Simulation summary

Task: estimate the r²SCAN result for migration of the germanium interstitial in bixbyite In$_2$O$_3$ (#206) (path: the lowest for long-range travel, charge +4) (remark: depends on the cell's size; not checked against measurements).
Answer: activation barrier for hopping 1.22 eV

Q: What does HSE give for migration of the manganese interstitial in tetragonal GeO$_2$ (path: the lowest for long-range travel along one line, charge +3) (remark: not checked against measurements)?
A: The activation barrier for hopping is 0.67 eV and the volume of migration, defined as +∂E$_m$/∂p is 1.3 Å^3.

Task: estimate the HSE result for Cu migration by the interstitial mechanism in diamond cubic Si (Fd-3m) (path: the lowest for long-range travel, charge +1).
Answer: activation barrier for hopping 0.15 eV

Task: estimate the r²SCAN result for the Al vacancy on Al-terminated I4/mmm Al4Ca(112) (ideal cut, lowest-energy termination) (remark: this method missed its lab check on pure metals' adatoms; a lower path may exist; uses lower magnetic states in which it wasn't relaxed).
Answer: E$_m$ (⊥ [$\bar{1}$10]) 1.19 eV and activation energy Q for diffusion transverse to [$\bar{1}$10], formation plus migration, at exact stoichiometry and 300 °C 2.06 eV

Q: What does r²SCAN give for Al self-interstitial diffusion along the Σ3 (112)[1$\bar{1}$0] symmetric tilt GB in CsCl-type NiAl (remark: not checked against measurements)?
A: The migration energy along [1$\bar{1}$0] is 0.99 eV.

Task: estimate the PBEsol on r²SCAN geometries result for nickel diffusing by the vacancy mechanism in Ti$_2$N (#136) (on Ti's site, paired with a vacancy of Ti) (remark: not checked against measurements; activation energies built on it missed their lab check).
Answer: 3D migration barrier 2.36 eV and highest saddle-point energy for solute jumps, relative to the most stable solute–vacancy pair 1.48 eV

Task: estimate the r²SCAN result for Cu migration by the vacancy mechanism in TiC (Fm-3m) (on Ti's site, paired with a vacancy of Ti) (remark: not checked against measurements; a lower path may be missing; activation energies built on it missed their lab check).
Answer: migration energy along [111] 4.35 eV, upper limit on the migration energy for diffusion in all three dimensions 4.36 eV and highest saddle-point energy for solute jumps, relative to the most stable solute–vacancy pair 2.50 eV

Task: estimate the HSE result for migration of the copper interstitial in rhombohedral AlLaO$_3$ (path: the lowest for long-range travel, charge +2) (remark: not checked against measurements).
Answer: activation barrier for hopping 2.11 eV

Q: What does RPBE give for diffusion of the Ni self-interstitial along the (011) twin boundary in MnP-type NiSi (remark: not checked against measurements)?
A: The migration energy along [100] is 1.17 eV and the migration energy along [01$\bar{1}$] is 1.14 eV.

Q: What does r²SCAN give for silver diffusing by the vacancy mechanism in CoSi$_2$ (#225) (on Si's site, paired with a vacancy of Si) (remark: not checked against measurements; a structure wasn't relaxed in its final electronic state; an upper bound; activation energies built on it missed their lab check)?
A: The 3D migration barrier is 1.77 eV and the highest saddle-point energy for solute jumps, relative to the most stable solute–vacancy pair is 1.27 eV.

Task: estimate the RPBE result for the silicon adatom on the mixed rhodium–silicon termination of MnP-type RhSi(101) (top atoms shifted to the lowest form found in the cut's own cell) (remark: the same calculation in r2SCAN missed its lab check on pure metals' adatoms).
Answer: migration energy along [010] 0.34 eV, diffusion activation energy Q = E$_f$ + E$_m$ along [010], stoichiometric crystal at 300 °C 1.25 eV and migration energy barrier E$_m$ along [010] with respect to the path's lowest metastable configuration 0.06 eV

Q: What does HSE give for migration of the fluorine interstitial in ZrHfO$_4$ (#7) (an ordered alloy, path: the lowest for long-range travel along one line, charge -1) (remark: not checked against measurements)?
A: The activation barrier for hopping is 0.87 eV.

Task: estimate the r²SCAN result for an isolated Si adatom on C49-phase ZrSi$_2$(001) with mixed Si/Zr termination (ideal cut) (remark: this method missed its lab check on pure metals' adatoms; a lower path may exist; uses lower magnetic states in which it wasn't relaxed; this ideal face wouldn't be stable in equilibrium).
Answer: E$_m$ (⊥ [100]) 1.92 eV and saddle-point energy for migration across [100] relative to the path's lowest metastable state 1.63 eV

Q: What does GGA-PBEsol give for Cu migration by the interstitial mechanism in rutile SnO2 (P42/mnm) (path: the lowest for long-range travel along one line, charge +1) (remark: not checked against measurements)?
A: The activation barrier for hopping is 0.11 eV, the volume of migration, defined as +∂E$_m$/∂p is -1.9 Å^3, the dE_m/dε for in-plane biaxial strain, (001) plane (ε > 0 in tension) is 32 meV/% and the strain sensitivity of the diffusion (migration) barrier, ∂E$_m$/∂ε, uniaxial stress along [100], tension positive is 6 meV/%.

Task: estimate the optB86b-vdW on r²SCAN geometries result for Cu migration by the interstitial mechanism in WSi2 (I4/mmm) (remark: not checked against measurements).
Answer: migration barrier within the (001) plane 3.02 eV and upper limit on the migration energy for diffusion in all three dimensions 3.69 eV

Q: What does HSE give for migration of the zinc interstitial in α-quartz SiO$_2$ (path: the lowest for long-range travel along one line, charge +2) (remark: not checked against measurements)?
A: The activation barrier for hopping is 0.10 eV, the volume of migration, defined as +∂E$_m$/∂p is -4.1 Å^3, the dE_m/dε for in-plane biaxial strain, (001) plane (ε > 0 in tension) is 5 meV/%, the minimum strain derivative of the migration barrier over orientations, uniaxial stress along [100] (tensile strain positive) is -10 meV/% and the maximum strain derivative of the migration barrier over orientations, uniaxial stress along [100] (tensile strain positive) is 27 meV/%.

Q: What does GGA-PBEsol give for migration of the fluorine interstitial in alpha-Ti (path: the lowest for long-range travel)?
A: The activation barrier for hopping is 1.37 eV.

Q: What does HSE give for Mg migration by the interstitial mechanism in zinc-blende GaP (F-43m) (path: the lowest for long-range travel, charge +2) (remark: not checked against measurements)?
A: The activation barrier for hopping is 1.05 eV, the volume of migration, defined as +∂E$_m$/∂p is 2.9 Å^3, the dE_m/dε for in-plane biaxial strain, (001) plane (ε > 0 in tension) is -18 meV/%, the minimum strain derivative of the migration barrier over orientations, uniaxial stress along [110] (tensile strain positive) is -30 meV/% and the maximum strain derivative of the migration barrier over orientations, uniaxial stress along [110] (tensile strain positive) is 12 meV/%.

Q: What does r²SCAN give for the Ti adatom on Si-terminated C54 TiSi2(111) (top atoms shifted to the lowest form found in the cut's own cell, with a the shortest axis and c the longest) (remark: this method missed its lab check on pure metals' adatoms; a lower path may exist; the path runs obliquely to this direction)?
A: The migration energy along [$\bar{1}$10] is 1.59 eV, the diffusion activation energy Q = E$_f$ + E$_m$ along [$\bar{1}$10], stoichiometric crystal at 300 °C is 2.31 eV, the E$_m$ (⊥ [$\bar{1}$10]) is 1.59 eV and the activation energy Q for diffusion transverse to [$\bar{1}$10], formation plus migration, at exact stoichiometry and 300 °C is 2.31 eV.

Q: What does PBEsol on r²SCAN geometries give for platinum diffusing by the vacancy mechanism in MoSi$_2$ (#139) (on Mo's site, paired with a vacancy of Mo) (remark: not checked against measurements; an upper bound; activation energies built on it missed their lab check)?
A: The migration barrier within the (001) plane is 6.14 eV, the upper limit on the migration energy for diffusion in all three dimensions is 7.08 eV and the highest saddle-point energy for solute jumps, relative to the most stable solute–vacancy pair is 4.84 eV.

Q: What does r²SCAN give for Ru migration by the vacancy mechanism in Mo2N (I41/amd) (on Mo's site, paired with a vacancy of Mo) (remark: not checked against measurements; the host's order may not be its lowest; the perfect host can distort, which makes this less sure; a lower path may be missing; activation energies built on it missed their lab check)?
A: The migration barrier within the (001) plane is 2.83 eV, the upper limit on the migration energy for diffusion in all three dimensions is 2.92 eV and the highest saddle-point energy for solute jumps, relative to the most stable solute–vacancy pair is 2.52 eV.

Q: What does GGA-PBEsol give for Zn migration by the interstitial mechanism in 4H-SiC (P63mc) (path: the lowest for long-range travel within one plane, charge +2) (remark: not checked against measurements)?
A: The activation barrier for hopping is 1.27 eV, the volume of migration, defined as +∂E$_m$/∂p is 1.1 Å^3, the dE_m/dε for in-plane biaxial strain, (001) plane (ε > 0 in tension) is 91 meV/%, the minimum strain derivative of the migration barrier over orientations, uniaxial stress along [100] (tensile strain positive) is 19 meV/% and the maximum strain derivative of the migration barrier over orientations, uniaxial stress along [100] (tensile strain positive) is 64 meV/%.

Q: What does PBEsol on r²SCAN geometries give for cobalt diffusing by the vacancy mechanism in Nb$_4$N$_3$ (#139) (on Nb's site, paired with a vacancy of Nb) (remark: not checked against measurements; a lower path may be missing; activation energies built on it missed their lab check)?
A: The migration barrier within the (001) plane is 2.83 eV, the upper limit on the migration energy for diffusion in all three dimensions is 3.19 eV and the highest saddle-point energy for solute jumps, relative to the most stable solute–vacancy pair is 0.83 eV.

Q: What does HSE give for Sn migration by the interstitial mechanism in HfO2 (Pca21) (path: the lowest for long-range travel along one line, charge 0) (remark: not checked against measurements)?
A: The activation barrier for hopping is 1.61 eV.

Q: What does r²SCAN give for migration of the lanthanum interstitial in β-Si$_3$N$_4$ (#176) (path: the lowest for long-range travel along one line, charge +3) (remark: not checked against measurements)?
A: The activation barrier for hopping is 0.27 eV, the volume of migration, defined as +∂E$_m$/∂p is -0.3 Å^3, the dE_m/dε for in-plane biaxial strain, (001) plane (ε > 0 in tension) is -19 meV/% and the strain sensitivity of the diffusion (migration) barrier, ∂E$_m$/∂ε, uniaxial stress along [100], tension positive is -6 meV/%.

Q: What does RPBE give for diffusion of the Si vacancy along the coincidence interface of tetragonal WSi2(110) with Si-terminated 3C-SiC(111) (matched at 4:9 surface cells, rotated by 0.2°, SiC strained by -1.7% and -2.5%) (remark: the same calculation in r2SCAN missed its lab check; an idealized interface)?
A: The migration energy along [$\bar{1}$11] is 0.61 eV, the E$_m$ (in-plane, ⊥ [$\bar{1}$11]) is 0.61 eV, the lowest activation energy for migration along the boundary minus that in the bulk is -0.01 eV and the migration barrier in the easiest direction minus the bulk's, plus the segregation energy is -0.11 eV.

Q: What does GGA-PBEsol give for the surface monovacancy on fcc Rh(331) (in a larger cell of 180 sites, ideal cut) (remark: the same calculation in r2SCAN missed its lab check on pure metals' adatoms)?
A: The migration energy along [$\bar{1}$10] is 1.21 eV and the E$_m$ (⊥ [$\bar{1}$10]) is 2.16 eV.

Q: What does RPBE on r²SCAN geometries give for Si migration by the interstitial mechanism in W2C (P-31m) (remark: not checked against measurements)?
A: The migration barrier within the (001) plane is 1.18 eV, the 3D migration barrier is 2.11 eV and the solution energy at the highest saddle point, relative to bulk Si is 5.20 eV.

Q: What does r²SCAN give for the point defect $\mathrm{Lu_{i}}$ in LuSi (#63) (remark: this method missed its lab check on diffusion in compounds; its lowest form is Lu on Si's site plus Si interstitial)?
A: The activation energy for migration along [001] is 1.29 eV, the defect formation energy plus migration barrier along the c axis, stoichiometric crystal at 300 °C is 7.96 eV and the diffusion barrier along [001] with the lowest metastable state along the pathway as the energy zero is 1.18 eV.

Q: What does RPBE on r²SCAN geometries give for migration of the cobalt interstitial in TaTiN$_2$ (#141) (an ordered alloy) (remark: not checked against measurements)?
A: The migration energy along [010] is 0.70 eV, the 3D migration barrier is 0.78 eV and the solution energy at the highest saddle point, relative to bulk Co is 6.04 eV.

Q: What does r²SCAN give for Rh self-interstitial diffusion along the Σ3 (111)[1$\bar{1}$0] symmetric tilt GB in CsCl-type RhAl (remark: not checked against measurements; the defect's lowest form includes an antisite, and might come apart)?
A: The migration energy along [1$\bar{1}$0] is 1.06 eV, the migration energy along [11$\bar{2}$] is 1.06 eV, the lowest activation energy for migration along the boundary minus that in the bulk is 0.51 eV and the migration barrier in the easiest direction minus the bulk's, plus the segregation energy is -5.08 eV.

Q: What does HSE give for migration of the silicon interstitial in AlN (path: the lowest for long-range travel within one plane, charge +4) (remark: depends on the cell's size; not checked against measurements)?
A: The activation barrier for hopping is 2.93 eV.